Within HSE, SrBaB₂O₅ (P1) is found to have a computed band gap of 5.91 eV.

Within TPSS, Ru₃W₅ (Pm) (keeping the W₅Mo₃ lattice) is found to have a density of states within about 0.2 eV of the Fermi level of 0.903 states/eV per atom.

Within GGA-PBEsol, Zr₂NbC (Cmcm) is found to have a computed band gap of 0.00 eV.

Within r²SCAN, Cd₂Zn₂SeS₃ (P1) (remark: without LO-TO splitting) is found to have a top optical phonon of 331 cm-1.

Within MACE-MPA-0 (machine-learned potential), ordered SrGa₁.₅Al₀.₅ (P6̄m2) is found to have an energy of formation of -0.45 eV/atom.

Within LDA, PdSnPt₂Se₈ (P1̄) (remark: doubtful: it includes the strain energy of another functional's geometry) is found to have an energy of mixing from PtPdSe4 and PtSnSe4 in the C2/m structure of 7.636 meV/atom.

Within GGA-PBEsol, GaNiRuMn (I4̄m2) is found to have a net moment of 0.99 μB/atom.

Within vdW-DF2, Sc2Ni2Si (Immm) is found to have a volume of 16.3 Å³/atom.